With EAM (force field), we obtain for orthorhombic Co2AgNi6Cu6 (space group #42) a G_Hill of 53.84 GPa, a modulus of elasticity (Hill average) of 142.6 GPa, a highest Γ-point phonon frequency of the simulation cell of 283.1 cm-1, a ΔE_mix vs. I4mm CoNi2Cu2 and I4mm AgNi2Cu2 of 19.55 meV per atom, a VRH Poisson's ratio of 0.325 and a polycrystalline longitudinal sound velocity of 4.803 km s⁻¹.
Calculations on orthorhombic BeHgZnTe3 (space group #44) with PET-OMat-S+D3(BJ) (machine-learned potential) yield a G_Hill of 21.91 GPa, a modulus of elasticity (Hill average) of 57.26 GPa, a VRH Poisson's ratio of 0.307, a polycrystalline longitudinal sound velocity of 3.477 km s⁻¹, a polycrystalline transverse sound velocity of 1.835 km s⁻¹ and a Debye temperature from elastic constants of 201.2 K.
Calculations on orthorhombic Zn3SSeTe (space group #44) with PET-OMat-S (machine-learned potential) yield a G_Hill of 26.14 GPa, a modulus of elasticity (Hill average) of 67.55 GPa, a VRH Poisson's ratio of 0.292, a polycrystalline longitudinal sound velocity of 4.240 km s⁻¹, a polycrystalline transverse sound velocity of 2.298 km s⁻¹ and a Debye temperature from elastic constants of 263.6 K.
With PET-OMat-S (machine-learned potential), we obtain for hexagonal Mg4IrPtAl2 (space group #187) a G_Hill of 47.33 GPa, a modulus of elasticity (Hill average) of 121.0 GPa, an elastic stiffness constant C11 of 174.8 GPa, an elastic stiffness constant C12 of 85.76 GPa, an elastic stiffness constant C13 of 50.36 GPa and an elastic stiffness constant C33 of 123.0 GPa.